formula	functional	remark	result
Zn adatom on Ti(0001)	transition-state theory on PBEsol	the same calculation in r2SCAN+rVV10 missed its lab check on barriers; the program warned about an electronic state; only a scale, as the barrier is under 3 kT	Γ_hop per path in the easiest direction at 100 °C 1.6e+11 s⁻¹; Γ_hop per path in the easiest direction at 250 °C 3.5e+11 s⁻¹; Γ_hop per path in the easiest direction at 400 °C 5.3e+11 s⁻¹
a single Pb adatom on bare TaC(100)	transition-state theory on rev-vdW-DF2 with r2SCAN+rVV10's prefactor	the same calculation in r2SCAN+rVV10 missed its lab check on barriers	Γ_hop per path in the easiest direction at 25 °C 8400 s⁻¹; Γ_hop per path in the easiest direction at 100 °C 340000 s⁻¹; Γ_hop per path in the easiest direction at 250 °C 2.3e+07 s⁻¹; Γ_hop per path in the easiest direction at 400 °C 2.3e+08 s⁻¹
single Pd adatom on clean AlN(10-10)	transition-state theory on rev-vdW-DF2 with r2SCAN+rVV10's prefactor	the same calculation in r2SCAN+rVV10 missed its lab check on barriers	Γ_hop per path in the easiest direction at 25 °C 17000 s⁻¹; Γ_hop per path in the easiest direction at 100 °C 720000 s⁻¹; Γ_hop per path in the easiest direction at 250 °C 5.2e+07 s⁻¹; Γ_hop per path in the easiest direction at 400 °C 5.6e+08 s⁻¹
Y adatom on Zn(0001)	transition-state theory on RPBE with r2SCAN+rVV10's prefactor	the same calculation in r2SCAN+rVV10 missed its lab check on barriers	Γ_hop per path in the easiest direction at 25 °C 240 s⁻¹; Γ_hop per path in the easiest direction at 100 °C 28000 s⁻¹; Γ_hop per path in the easiest direction at 250 °C 6.1e+06 s⁻¹; Γ_hop per path in the easiest direction at 400 °C 1.2e+08 s⁻¹
isolated W adatom on one Rh layer pseudomorphic with Cu(111)	transition-state theory on PBEsol	not checked against measurements; the added element's arrangement is assumed; the prefactor is assumed, and may be tenfold off	Γ_hop per path in the easiest direction at 25 °C 7.2e+07 s⁻¹; Γ_hop per path in the easiest direction at 100 °C 8.9e+08 s⁻¹; Γ_hop per path in the easiest direction at 250 °C 1.7e+10 s⁻¹; Γ_hop per path in the easiest direction at 400 °C 9.1e+10 s⁻¹
single Si adatom on clean RuAl(110)	transition-state theory on r2SCAN+rVV10 with rev-vdW-DF2's prefactor	this method missed its lab check on barriers; the program warned about an electronic state; the slab's magnetism may be an artefact	Γ_hop per path in the easiest direction at 25 °C 8.7e-11 s⁻¹; Γ_hop per path in the easiest direction at 100 °C 3.8e-06 s⁻¹; Γ_hop per path in the easiest direction at 250 °C 0.74 s⁻¹; Γ_hop per path in the easiest direction at 400 °C 640 s⁻¹
single silver adatom on platinum (111) subjected to 1.5% in-plane biaxial compression	transition-state theory on RPBE with r2SCAN+rVV10's prefactor	not checked against measurements	Γ_hop per path in the easiest direction at 25 °C 4.5e+10 s⁻¹
a single Bi adatom on Ru(0001), with a full layer of H in fcc hollows	transition-state theory on RPBE	the same calculation in r2SCAN+rVV10 missed its lab check on barriers; the prefactor is assumed, and may be tenfold off	Γ_hop per path in the easiest direction at 25 °C 0.00013 s⁻¹; Γ_hop per path in the easiest direction at 100 °C 0.36 s⁻¹; Γ_hop per path in the easiest direction at 250 °C 3400 s⁻¹; Γ_hop per path in the easiest direction at 400 °C 570000 s⁻¹
Cl monomer on monolayer WS₂	transition-state theory on rev-vdW-DF2	the same calculation in r2SCAN+rVV10 missed its lab check on barriers; the prefactor is assumed, and may be tenfold off	Γ_hop per path in the easiest direction at 25 °C 8.3e+09 s⁻¹; Γ_hop per path in the easiest direction at 100 °C 3.9e+10 s⁻¹; Γ_hop per path in the easiest direction at 250 °C 2.5e+11 s⁻¹
single aluminum adatom on tungsten (110) subjected to 3% in-plane biaxial compression	transition-state theory on r2SCAN+rVV10	not checked against measurements	Γ_hop per path in the easiest direction at 25 °C 1200 s⁻¹; Γ_hop per path in the easiest direction at 100 °C 110000 s⁻¹; Γ_hop per path in the easiest direction at 250 °C 1.8e+07 s⁻¹; Γ_hop per path in the easiest direction at 400 °C 3e+08 s⁻¹
a single Pb adatom on Si(100)-(2×1), with one Cl on each dimer atom	transition-state theory on HSE06//r2SCAN+rVV10 with r2SCAN+rVV10's prefactor	the same calculation in r2SCAN+rVV10 missed its lab check on barriers; the adatom is metastable, as it's lower once it enters or rearranges the surface; may depend on the cell and k-mesh	Γ_hop per path in the easiest direction at 25 °C 1.3 s⁻¹; Γ_hop per path in the easiest direction at 100 °C 310 s⁻¹; Γ_hop per path in the easiest direction at 250 °C 170000 s⁻¹; Γ_hop per path in the easiest direction at 400 °C 5.4e+06 s⁻¹
isolated Al adatom on Al(111) with in-surface Mn at a concentration of 1/4 ML	transition-state theory on RPBE with PBEsol's prefactor	not checked against measurements; the adatom is metastable, as it's lower once it enters or rearranges the surface; the adatom is partly embedded, or the surface buckles under it; the added element's arrangement is assumed	Γ_hop per path in the easiest direction at 25 °C 18000 s⁻¹; Γ_hop per path in the easiest direction at 100 °C 1e+06 s⁻¹; Γ_hop per path in the easiest direction at 250 °C 1.1e+08 s⁻¹; Γ_hop per path in the easiest direction at 400 °C 1.4e+09 s⁻¹
Cr adatom on Ag(111)	transition-state theory on r2SCAN+rVV10	this method missed its lab check on barriers; only a scale, as the barrier is under 3 kT	Γ_hop per path in the easiest direction at 25 °C 3.2e+11 s⁻¹; Γ_hop per path in the easiest direction at 100 °C 4.4e+11 s⁻¹; Γ_hop per path in the easiest direction at 250 °C 6.4e+11 s⁻¹; Γ_hop per path in the easiest direction at 400 °C 7.8e+11 s⁻¹
isolated P adatom on an h-BN monolayer	transition-state theory on PBEsol	the same calculation in r2SCAN+rVV10 missed its lab check on barriers; the search for paths was incomplete; a saddle lies slightly off the traced path; the saddle is unconfirmed; assumes that the spin changes freely along the path; functionals disagree on its spin; the prefactor is assumed, and may be tenfold off	Γ_hop per path in the easiest direction at 25 °C 3.5e+09 s⁻¹; Γ_hop per path in the easiest direction at 100 °C 2e+10 s⁻¹; Γ_hop per path in the easiest direction at 250 °C 1.5e+11 s⁻¹; Γ_hop per path in the easiest direction at 400 °C 5.1e+11 s⁻¹
isolated silver adatom on the (111) surface of rhodium subjected to 3% tensile biaxial strain	transition-state theory on PBEsol	not checked against measurements; only a scale, as the barrier is under 3 kT	Γ_hop per path in the easiest direction at 250 °C 1.4e+11 s⁻¹; Γ_hop per path in the easiest direction at 400 °C 2.4e+11 s⁻¹
single Ti adatom on θ-TaN(0001) carrying a complete NH layer on the next N sites	transition-state theory on r2SCAN+rVV10 with rev-vdW-DF2's prefactor	this method missed its lab check on barriers; it has partly or wholly broken a bond of the surface; the program warned about an electronic state; the slab's magnetism may be an artefact; an idealized termination	Γ_hop per path in the easiest direction at 25 °C 2.3e-17 s⁻¹; Γ_hop per path in the easiest direction at 100 °C 2.1e-11 s⁻¹; Γ_hop per path in the easiest direction at 250 °C 0.00012 s⁻¹; Γ_hop per path in the easiest direction at 400 °C 0.71 s⁻¹
H adatom on Mg(0001)	transition-state theory on PBEsol with r2SCAN+rVV10's prefactor	the same calculation in r2SCAN+rVV10 missed its lab check on barriers	Γ_hop per path in the easiest direction at 25 °C 1.2e+10 s⁻¹; Γ_hop per path in the easiest direction at 100 °C 5e+10 s⁻¹; Γ_hop per path in the easiest direction at 250 °C 2.5e+11 s⁻¹; Γ_hop per path in the easiest direction at 400 °C 6.3e+11 s⁻¹
a single Al adatom on Au(111) under 3% of biaxial compression	transition-state theory on r2SCAN+rVV10	not checked against measurements	Γ_hop per path in the easiest direction at 25 °C 6.8e+10 s⁻¹; Γ_hop per path in the easiest direction at 100 °C 1.5e+11 s⁻¹
lone H adatom on an octahedrally coordinated (1T) ZrS₂ monolayer	transition-state theory on PBEsol with r2SCAN+rVV10's prefactor	the same calculation in r2SCAN+rVV10 missed its lab check on barriers	Γ_hop per path in the easiest direction at 25 °C 3.1e+07 s⁻¹; Γ_hop per path in the easiest direction at 100 °C 3.8e+08 s⁻¹; Γ_hop per path in the easiest direction at 250 °C 6.8e+09 s⁻¹; Γ_hop per path in the easiest direction at 400 °C 3.5e+10 s⁻¹
Ti adatom on Pd(111)	transition-state theory on RPBE with PBEsol's prefactor	the same calculation in r2SCAN+rVV10 missed its lab check on barriers; the program warned about an electronic state; the slab's magnetism may be an artefact; only a scale, as the barrier is under 3 kT	Γ_hop per path in the easiest direction at 250 °C 2.4e+11 s⁻¹; Γ_hop per path in the easiest direction at 400 °C 4.4e+11 s⁻¹
single tungsten adatom on tantalum (110) subjected to 3% in-plane biaxial compression	transition-state theory on RPBE with r2SCAN+rVV10's prefactor	not checked against measurements	Γ_hop per path in the easiest direction at 25 °C 2.5 s⁻¹; Γ_hop per path in the easiest direction at 100 °C 630 s⁻¹; Γ_hop per path in the easiest direction at 250 °C 340000 s⁻¹; Γ_hop per path in the easiest direction at 400 °C 1.1e+07 s⁻¹
Nb adatom on Ir(100)	transition-state theory on PBEsol with r2SCAN+rVV10's prefactor	the same calculation in r2SCAN+rVV10 missed its lab check on barriers	Γ_hop per path in the easiest direction at 25 °C 4.1e-10 s⁻¹; Γ_hop per path in the easiest direction at 100 °C 9.9e-06 s⁻¹; Γ_hop per path in the easiest direction at 250 °C 0.99 s⁻¹; Γ_hop per path in the easiest direction at 400 °C 580 s⁻¹
Ti monomer on monolayer MoTe₂	transition-state theory on PBEsol with r2SCAN+rVV10's prefactor	the same calculation in r2SCAN+rVV10 missed its lab check on barriers; a closer site of lower spin may have been missed	Γ_hop per path in the easiest direction at 25 °C 750 s⁻¹; Γ_hop per path in the easiest direction at 100 °C 72000 s⁻¹; Γ_hop per path in the easiest direction at 250 °C 1.3e+07 s⁻¹; Γ_hop per path in the easiest direction at 400 °C 2.3e+08 s⁻¹
a single Sn adatom on Nb(110)	transition-state theory on RPBE with r2SCAN+rVV10's prefactor	the same calculation in r2SCAN+rVV10 missed its lab check on barriers	Γ_hop per path in the easiest direction at 25 °C 1.8e+08 s⁻¹; Γ_hop per path in the easiest direction at 100 °C 1.1e+09 s⁻¹; Γ_hop per path in the easiest direction at 250 °C 8.7e+09 s⁻¹; Γ_hop per path in the easiest direction at 400 °C 2.7e+10 s⁻¹